Computed values

| compound | case | method | remark | result |
|---|---|---|---|---|
| gaseous Ta(NtBu)F3 | - | PBE0-D3(BJ) | - | electric dipole moment 1.39 D; energy of the highest occupied molecular orbital -7.77 eV; theoretical HOMO–LUMO gap 6.98 eV; E<sub>ZPVE</sub> 349.2 kJ mol⁻¹; S°_298 450 J/(mol K); wavenumber of the strongest IR-active mode in the harmonic approximation 674 cm^-1 |
| gaseous Re(NMe2) | name: (dimethylamido)rhenium | ωB97M-V without VV10//ωB97X-D3(BJ) | - | μ 0.81 D |
| gaseous Mo(N(CH3)2)4 | - | ωB97X-D3(BJ) | - | dipole moment μ 0.00 D |
| gaseous MoCp(NH2)2 | name: diamido(cyclopentadienyl)molybdenum | ωB97M-V without VV10//ωB97X-D3(BJ) | a ground state's spin is unsure | μ 1.42 D |
| gaseous InMe2(NHMe) | - | PBE0-D3(BJ) | - | electric dipole moment 0.53 D; energy of the highest occupied molecular orbital -5.97 eV; theoretical HOMO–LUMO gap 5.45 eV; E<sub>ZPVE</sub> 325.8 kJ mol⁻¹; S°_298 413 J/(mol K); wavenumber of the strongest IR-active mode in the harmonic approximation 2980 cm^-1 |
| gaseous SiHCl3 | - | PBE0-D3(BJ) | - | electric dipole moment 0.80 D; energy of the highest occupied molecular orbital -9.41 eV; theoretical HOMO–LUMO gap 8.99 eV; E<sub>ZPVE</sub> 37.0 kJ mol⁻¹; S°_298 315 J/(mol K); wavenumber of the strongest IR-active mode in the harmonic approximation 600 cm^-1 |
| neutral Br atom interacting with a neutral Re atom in vacuum | lowest electronic state found, positive if the Re end is positive | scalar-relativistic r²SCAN | - | μ at 0.8 Å separation -2.48 D; μ at 0.9 Å separation -1.69 D; μ at 1 Å separation -0.94 D; μ at 1.1 Å separation -1.94 D; μ at 1.2 Å separation -1.34 D; μ at 1.3 Å separation -0.89 D |
| gaseous EtC≡CEt | name: 3-hexyne | ωB97M-V without VV10//ωB97X-D3(BJ) | - | μ 0.13 D; static isotropic electronic polarizability α<sub>iso</sub> 11.4 Å³ |
| neutral Sc atom interacting with a neutral Sr atom in vacuum | lowest electronic state found, positive if the Sr end is positive | scalar-relativistic r²SCAN | - | μ at 0.6 Å separation 2.01 D; μ at 0.7 Å separation 1.91 D; μ at 0.8 Å separation 1.55 D; μ at 0.9 Å separation 1.06 D; μ at 1 Å separation 0.56 D; μ at 1.1 Å separation -0.03 D |
| gaseous [Cu(OtBu)]2 | - | PBE0-D3(BJ) | - | electric dipole moment 3.99 D; energy of the highest occupied molecular orbital -5.65 eV; theoretical HOMO–LUMO gap 4.18 eV; E<sub>ZPVE</sub> 657.0 kJ mol⁻¹; S°_298 538 J/(mol K); wavenumber of the strongest IR-active mode in the harmonic approximation 1215 cm^-1 |
| gaseous Ir(C5Me5)(chd) | chd: 1,3-cyclohexadiene | PBE0-D3(BJ) | - | electric dipole moment 2.01 D; energy of the highest occupied molecular orbital -5.27 eV; theoretical HOMO–LUMO gap 4.97 eV; E<sub>ZPVE</sub> 913.8 kJ mol⁻¹; S°_298 567 J/(mol K); wavenumber of the strongest IR-active mode in the harmonic approximation 3027 cm^-1 |
| gaseous PtH(SiH3)(CH3)2(CO)2 | - | ωB97X-D3(BJ) | - | dipole moment μ 2.04 D |